Simulation summary

Calculations on a V_O + SH complex near the a-SiO2/a-InGaZnO4 interface (distance from interface 1 into the amorphous InGaZnO4: 0.8 Å) with HSE06 (remark: one site in one model; a metastable level; the glass itself may hold the carrier; the passivant doesn't stay bonded at the defect; includes a wider rearrangement of the stack; an unsure charge correction; this method missed its lab check) yield a transition level above valence band of amorphous InGaZnO4 (+3/+2) of 2.12 eV.